In2PAs in P3m1 / PBE+D3 / volume: 27.2 Å³ per atom
HfSi2N4 in Cc / PET-OMAD-S (machine-learned potential) / volume: 10.6 Å³ per atom
In2GeSiO7 in Cm / PBEsol / volume: 12.5 Å³ per atom
Ti3P2S3 in P-62m / PET-MAD-S 1.6 (machine-learned potential) / volume: 17.1 Å³ per atom
scandium aluminum nitride ScAlN2 in P4/mmm / PET-MAD-S 1.6+D3(BJ) (machine-learned potential) / volume: 9.8 Å³ per atom
Nb3CS2 in P-3m1 / PET-OMat-S (machine-learned potential) / volume: 14.8 Å³ per atom
Ag-Ni-Pd-Sn compound AgNiPdSn in Amm2 / PET-OMat-S (machine-learned potential) / volume: 16.2 Å³ per atom
hafnium tin oxide HfSnO4 in Pmma, under biaxial strain of -1.5% in the (100) plane / PBEsol / volume: 19.9 Å³ per atom
gallium aluminum phosphide GaAlP2 in Pmn2_1 / r²SCAN+D4 / volume: 20.2 Å³ per atom
Pb2NiWO6 (lead nickel tungstate) in Fm-3m, uniaxially strained by +1% along [001] / MACE-MPA-0 (machine-learned potential) / volume: 13.1 Å³ per atom
ScGeSbTe4 in R3m, under biaxial strain of -2% in the (0001) plane / rVV10 / volume: 30.8 Å³ per atom
Cr2HF in P-4m2 / MACE-MPA-0 (machine-learned potential) (remark: not the ground state; doubtful: it relaxed to a cell whose proportions differ from the given one's by over 8%) / volume: 17.7 Å³ per atom